Computed values

Task: estimate the HSE06@PBE result for HgMgS2 (R3m).
Answer: calculated bandgap energy 1.7 eV

Task: estimate the AM05 result for Br1 Cs1 Ge1 O6 (No. 149).
Answer: calculated bandgap energy 1.2 eV

Q: What does PBEsol give for Cr3 N1 Ni1 (No. 115)?
A: The calculated bandgap energy is 0.0 eV.

Task: estimate the HSE06 result for Nb3Co2Mo2 (R-3m).
Answer: calculated bandgap energy 0.0 eV

Q: What does HSE06 give for Ge2 Si3 Sn2 (No. 160)?
A: The calculated bandgap energy is 0.0 eV.

Q: What does HSE12s give for Al1 Pt2 Sc1 (No. 225)?
A: The calculated bandgap energy is 0.0 eV.

Q: What does SOGGA11 give for InAl3AsSb3 (Pmm2)?
A: The calculated bandgap energy is 0.4 eV.

Task: estimate the LDA result for Ca1 Cs2 S4 Zn2 (No. 12).
Answer: calculated bandgap energy 2.2 eV

Task: estimate the vdW-DF-cx result for Hg1 Pb1 Se4 Zn2 (No. 156).
Answer: calculated bandgap energy 0.9 eV

In experiments on PtSn (P63/mmc), the band gap is 0 eV (B8_1, a metal, no gap).
Task: estimate the AM05 result for NiAs-type PtSn (No. 194).
Answer: calculated bandgap energy 0.0 eV

Task: estimate the M06-SX result for C22H12S2 (No. 4) (under 6 GPa).
Answer: calculated bandgap energy 1.8 eV

Q: What does PBEsol give for Cd1 Ge1 K2 (No. 63) (remark: doubtful: the gap is so narrow that the bands may be crossed or inverted)?
A: The calculated bandgap energy is 0.0 eV.